Calculated properties

compound & theory & remark & result \\
\hline
Ru(CH$_{2}$CHCH$_{2}$)* → Ru(CH$_{2}$CCH$_{2}$)* + H* on Ru(0001) & harmonic transition-state theory on r2SCAN+rVV10//rev-vdW-DF2 & the same calculation in rev-vdW-DF2 missed its lab check on barriers & base-10 logarithm of the forward reaction rate constant in s⁻¹ at 200 °C 8.5; base-10 logarithm of the forward reaction rate constant in s⁻¹ at 300 °C 9.1; base-10 logarithm of the forward reaction rate constant in s⁻¹ at 400 °C 9.6; common logarithm of the rate constant of the back reaction in s⁻¹ per site, at 300 °C and unit coverages 6.7 \\
H$_{2}$O* → OH* + H* on Mo(111) & harmonic transition-state theory on optB88-vdW//rev-vdW-DF2 & the same calculation in rev-vdW-DF2 missed its lab check on barriers & base-10 logarithm of the forward reaction rate constant in s⁻¹ at 200 °C 9.2; base-10 logarithm of the forward reaction rate constant in s⁻¹ at 300 °C 9.8; base-10 logarithm of the forward reaction rate constant in s⁻¹ at 400 °C 10.2; common logarithm of the rate constant of the back reaction in s⁻¹ per site, at 300 °C and unit coverages -0.2; log10 of the reactive sticking probability at 300 °C 0.0 \\